Calculated properties

one In adatom at the A step of Ru(0001), the step with a square microfacet was studied in transition-state theory on RPBE with PBEsol's prefactor (remark: the same calculation in r2SCAN+rVV10 missed its lab check on barriers; only a scale, as the barrier is under 3 kT), where its rate per path of hopping on the terrace (25 °C) equals 9.9e+10 s⁻¹, its rate per path of hopping on the terrace (100 °C) equals 1.7e+11 s⁻¹, its rate per path of hopping on the terrace (250 °C) equals 2.9e+11 s⁻¹ and its rate per path of hopping on the terrace (400 °C) equals 4.1e+11 s⁻¹. Within transition-state theory on r2SCAN+rVV10 with RPBE's prefactor, a single Ni adatom at a B step (with a triangular microfacet) of Co(0001) (remark: this method missed its lab check on barriers; only a scale, as the barrier is under 3 kT) is found to have a rate per path of hopping on the terrace (25 °C) of 8.1e+11 s⁻¹, a rate per path of hopping on the terrace (100 °C) of 1e+12 s⁻¹, a rate per path of hopping on the terrace (250 °C) of 1.3e+12 s⁻¹ and a rate per path of hopping on the terrace (400 °C) of 1.5e+12 s⁻¹. an isolated Pt adatom at a close-packed step edge of Al(100) was studied in transition-state theory on RPBE with r2SCAN+rVV10's prefactor (remark: the same calculation in r2SCAN+rVV10 missed its lab check on barriers; the prefactor is assumed, and may be tenfold off; only a scale, as the barrier is under 3 kT), where its rate per path of hopping on the terrace (25 °C) equals 1.3e+12 s⁻¹, its rate per path of hopping on the terrace (100 °C) equals 1.6e+12 s⁻¹, its rate per path of hopping on the terrace (250 °C) equals 1.9e+12 s⁻¹ and its rate per path of hopping on the terrace (400 °C) equals 2.2e+12 s⁻¹. a single Ag adatom at an A step (with a square microfacet) of Re(0001) was studied in transition-state theory on PBEsol with r2SCAN+rVV10's prefactor (remark: the same calculation in r2SCAN+rVV10 missed its lab check on barriers), where its rate per path of hopping on the terrace (25 °C) equals 1.4e+10 s⁻¹ and its rate per path of hopping on the terrace (100 °C) equals 3.5e+10 s⁻¹. an isolated Pd adatom at a close-packed step edge of Cu(100) was studied in transition-state theory on r2SCAN+rVV10 (remark: this method missed its lab check on barriers), where its rate per path of hopping on the terrace (25 °C) equals 0.95 s⁻¹, its rate per path of hopping on the terrace (100 °C) equals 310 s⁻¹, its rate per path of hopping on the terrace (250 °C) equals 230000 s⁻¹ and its rate per path of hopping on the terrace (400 °C) equals 8.8e+06 s⁻¹. Within transition-state theory on r2SCAN+rVV10 with PBEsol's prefactor, one Ni adatom at the A step of Pt(111), the step with a square microfacet (remark: this method missed its lab check on barriers; the slab's magnetism may be an artefact) is found to have a rate per path of hopping on the terrace (25 °C) of 1.4e+08 s⁻¹, a rate per path of hopping on the terrace (100 °C) of 1e+09 s⁻¹, a rate per path of hopping on the terrace (250 °C) of 1e+10 s⁻¹ and a rate per path of hopping on the terrace (400 °C) of 3.6e+10 s⁻¹. one Mn adatom at the A step of Ir(111), the step with a square microfacet was studied in transition-state theory on PBEsol with r2SCAN+rVV10's prefactor (remark: the same calculation in r2SCAN+rVV10 missed its lab check on barriers), where its rate per path of hopping on the terrace (25 °C) equals 9.7e+08 s⁻¹, its rate per path of hopping on the terrace (100 °C) equals 4.7e+09 s⁻¹, its rate per path of hopping on the terrace (250 °C) equals 2.8e+10 s⁻¹ and its rate per path of hopping on the terrace (400 °C) equals 7.5e+10 s⁻¹. an isolated Mg adatom at a close-packed step edge of V(110) was studied in transition-state theory on r2SCAN+rVV10 with PBEsol's prefactor (remark: this method missed its lab check on barriers; the search for paths was incomplete; a saddle lies slightly off the traced path; the program warned about an electronic state; only a scale, as the barrier is under 3 kT), where its rate per path of hopping on the terrace (250 °C) equals 1.6e+11 s⁻¹ and its rate per path of hopping on the terrace (400 °C) equals 2.7e+11 s⁻¹. Within transition-state theory on PBEsol with r2SCAN+rVV10's prefactor, a single Au adatom at a B step (with a triangular microfacet) of Ag(111) (remark: the same calculation in r2SCAN+rVV10 missed its lab check on barriers) is found to have a rate per path of hopping on the terrace (25 °C) of 4.3e+10 s⁻¹.